Simulation summary

At the DFT (PBEsol) level, PdNiIn2 [Fm-3m] shows a density of states within about 0.4 eV of the Fermi energy of 0.440 states/eV per atom.
At the r2SCAN+rVV10 level, Nb_In (site 1 of 2) in monoclinic indium orthovanadate [C2/m] (25% Nb) shows a total magnetization of the cell of 2 Bohr magnetons and a largest local magnetic moment (spin contribution) of 0.674 Bohr magnetons.
At the r2SCAN meta-GGA level, the (100) surface of Pt4Ag [I4/m] (9.4 Å film) shows a computed electronic band gap of 0.00 eV.
According to HISS, the (100) surface of marcasite-type osmium ditelluride (21.1 Å film) has a work function of 4.69 eV.
At the r2SCAN0 level, Ga_Zn in La2ZnCrO6 [R-3] (1 in 4) (remark: doubtful) shows a computed maximum gap around the Fermi energy of 2.768 eV.
According to HSEsol, In3Al3S2Te4 [Cm] has a computed electronic band gap of 1.93 eV.
According to r2SCAN meta-GGA, N_S in manganous sulfide (MnS) [Cmc2_1] (1 in 16) has a total magnetization of the cell of 1 Bohr magnetons and a largest local magnetic moment (spin contribution) of 3.943 Bohr magnetons.
According to r2SCAN meta-GGA, Zr2TiMo3N6 [P312] has a lattice parameter along the a axis of 5.081 Å and a unit cell dimension c of 5.723 Å.
According to DFT (PBEsol), Y2CuTe [Cmcm] has an incompressibility of 70 GPa.
According to evGW0@r2SCAN, neutral V_Cl in BaHOCl [Pnma] (32-atom cell) has a computed maximum gap around the Fermi energy of 4.118 eV and a computed energy separation between the highest filled and lowest empty states of 2.386 eV.
According to HSE12, the (110) surface of Rh2Sn [Pnma] (5.0 Å film) has a computed electronic band gap of 0.00 eV.
According to r2SCAN meta-GGA, a neutral Sb vacancy in Ga2Al3P3Sb2 [Imm2] (30-atom cell, from the pure elements) has an E_form of 3.21 eV.
According to r2SCAN meta-GGA, W_Sc in zircon-type scandium orthovanadate (1 in 6) has a unit cell dimension c of 6.236 Å and a volume change per atom of -0.068 %.
According to r2SCAN+SOC, In3AlN2As2 [Pm] has a density of states within about 0.4 eV of the Fermi energy of 0.092 states/eV per atom.
At the r2SCAN+SOC level, Lu_Nb in Nb4O5 [P4_2/nmc] (1 in 16) (remark: doubtful: it includes the strain energy of another functional's geometry) shows a substitutional energy of -1.38 eV.
At the r2SCAN+D3(BJ) level, Cd_Ag (site 2 of 2) in Sc3PdAg3O8 [C2/m] (1 in 6) shows a computed energy separation between the highest filled and lowest empty states of 0.000 eV.
At the DFT-LDA level, MnRh6Ga [Pmmm] shows a density of states within about 0.4 eV of the Fermi energy of 1.043 states/eV per atom and a largest local magnetic moment (spin contribution) of 2.442 Bohr magnetons.
At the r2SCAN meta-GGA level, CdZnPbGeAs4 [I-4] shows a ρ_calc of 6.019 g/cc, a mean distance to the closest neighbouring atom of 2.518 Å, a lattice parameter along the a axis of 5.919 Å, a unit cell dimension c of 11.93 Å, a mean interatomic distance between germanium and its 4 nearest neighbouring atoms of 2.462 Å and a mean interatomic distance between lead and its 4 nearest neighbouring atoms of 2.705 Å.
According to DFT (PBEsol), Ca_Ba (11-fold site) in Ba2SrIn [P1] (1 in 16) has a density of states within about 0.4 eV of the Fermi energy of 1.320 states/eV per atom.
According to PET-OMat-S (machine-learned potential), Cd4Zn6Te3SSe6 [Pm] has a S-wave velocity of the polycrystalline material of 1.943 km s⁻¹ and a Debye temperature (elastic) of 214.6 K.
According to PBEsol+DMFT, RhCu3 [I4/mmm] has a maximum long-time d-shell magnetic moment in the paramagnetic phase of 0.140 Bohr magnetons, a max. instantaneous d moment of 1.114 Bohr magnetons and a quasiparticle mass renormalization of 1.153.
According to LDA (VWN), MgCo2AsP [Fmm2] has a density of states within about 0.4 eV of the Fermi energy of 0.627 states/eV per atom.
According to rev-vdW-DF2, P_C in HfZr2CN2 [I4/mmm] (1 in 5) has a density of states within about 0.4 eV of the Fermi energy of 0.292 states/eV per atom.
At the PET-OMat-S (machine-learned potential) level, the (001) surface of CoCu3Sn6 [P2_1/c] (18.2 Å film) shows an E_surf of 0.74 J/m².
As measured, ZrSiO4 (phase not stated) has a formation enthalpy of -2033.4 kJ/mol, or -3.5125 eV/atom (298 K). At the MACE-MPA-0 (machine-learned potential) level, reidite (ZrSiO4) [I41/a] shows an E_form of -3.20 eV atom⁻¹.
According to SOGGA, neutral V_Ag (8-fold site) in Sr7Pd2Ag2 [Imm2] (33-atom cell) has a density of states within about 0.4 eV of the Fermi energy of 0.623 states/eV per atom.
At the M11-L level, PdGeS3 [C2/m] shows a computed maximum gap around the Fermi energy of 1.560 eV and a computed energy separation between the highest filled and lowest empty states of 1.560 eV.
According to DFT (PBEsol), the (101) surface of Nb3IrPt2 [P4/mmm] (8.2 Å film) has an E_surf of 2.93 J/m².
According to DFT (PBEsol), neutral Cu_i in Cs3PdH5 [P4/mbm] (36-atom cell) (remark: doubtful: the moment doesn't fit the electron count, so bands are partly filled on this k-mesh) has a total magnetization of the cell of 0.852 Bohr magnetons and a largest local magnetic moment (spin contribution) of 0.094 Bohr magnetons.
According to r2SCAN+rVV10, a 2D sheet of PbClI [P3m1] (3 layers) has a computed smallest valence-to-conduction band gap at the same k-point of 3.022 eV.
At the DFT-LDA level, Hg_In in LaNi2In [Pmma] (1 in 8) (remark: doubtful: it includes the strain energy of another functional's geometry) shows a substitutional energy of 0.00 eV.
At the WC level, the (100) surface of LuAu3 [Pmmn] (4.9 Å film) shows a work function of 4.22 eV.